1. Ga3LaMg4 [P4/mmm]: HISS density of states within about 0.2 eV of the Fermi energy 0.294 states/eV per atom
2. Cu2MgSr [P63/mmc]: DFT-PBEsol density of states within about 0.2 eV of the Fermi energy 0.463 states/eV per atom, Voigt–Reuss–Hill shear modulus 17.81 GPa, Hill Young's modulus E_H 46.92 GPa, single-crystal elastic constant C11 83.13 GPa, single-crystal elastic constant C12 53.12 GPa, single-crystal elastic constant C13 17.78 GPa
3. CuTiZr2 [P4/mmm], biaxially strained by +2% in the (100) plane: AM05 density of states within about 0.2 eV of the Fermi energy 0.842 states/eV per atom, mean magnitude of the group velocity on the Fermi surface 2.746 10⁵ m/s
4. BiCuOTe [P4/nmm]: DFT (LDA) density of states within about 0.2 eV of the Fermi energy 0.098 states/eV per atom
5. Ba2GaHg3 [Pmm2], at the lattice parameters of Ba2Ag3Ga: DFT-r2SCAN (remark: doubtful) density of states within about 0.2 eV of the Fermi energy 0.685 states/eV per atom
6. Al2LaPt3 [P6/mmm], +4.5% shear, axes [0001] and [11-20]: DFT-r2SCAN density of states within about 0.2 eV of the Fermi energy 0.306 states/eV per atom, energy relative to the unstrained structure 8.141 meV/atom, tangential stress 3.192 GPa
7. dihafnium sulfide (Hf2S) [P63/mmc], biaxially strained by +2.4% in the (10-10) plane: DFT-PBEsol (remark: doubtful) density of states within about 0.2 eV of the Fermi energy 0.533 states/eV per atom
8. Fe6ZnGe [P4/mmm], -1.6% biaxial strain in the (001) plane: DFT-PBEsol density of states within about 0.2 eV of the Fermi energy 0.592 states/eV per atom, spin polarization ratio near the Fermi energy -4.70 %, maximum site-projected spin moment 2.427 μB, energy relative to the unstrained structure 2.680 meV/atom, mean biaxial stress (tension positive) -2.442 GPa
9. Zr2NiAg [Fm-3m]: DFT (LDA) density of states within about 0.2 eV of the Fermi energy 1.262 states/eV per atom, mean magnitude of the group velocity on the Fermi surface 3.310 10⁵ m/s
10. Co2NiSn3 [C2/m], at the lattice parameters of Co2NiAl3: HISS+SOC density of states within about 0.2 eV of the Fermi energy 0.297 states/eV per atom
11. La3MnSb [P4mm]: HISS density of states within about 0.2 eV of the Fermi energy 0.413 states/eV per atom
12. Al7Ru [P-1]: SCAN density of states within about 0.2 eV of the Fermi energy 0.440 states/eV per atom
13. Ga2Sc [P6/mmm]: DFT-PBEsol density of states within about 0.2 eV of the Fermi energy 0.385 states/eV per atom, mean magnitude of the group velocity on the Fermi surface 5.687 10⁵ m/s
14. GaLaPdSn [R3m], at the lattice parameters of LaPdGaAl: HISS density of states within about 0.2 eV of the Fermi energy 0.360 states/eV per atom, mean magnitude of the group velocity on the Fermi surface 7.287 10⁵ m/s
15. V4LiCuC2 [P-6m2]: SOGGA11 density of states within about 0.2 eV of the Fermi energy 0.856 states/eV per atom
16. Ag2Al3La [P6/mmm], at the lattice parameters of LaPd2Al3: DFT-HSE06 density of states within about 0.2 eV of the Fermi energy 0.236 states/eV per atom